Simulation summary

HSE06+D3 predicts that In7GaTe3Se5 (P3m1) (+1.5% biaxial strain in the (0001) plane) has a lattice strain perpendicular to the (0001) planes of -1.004 %.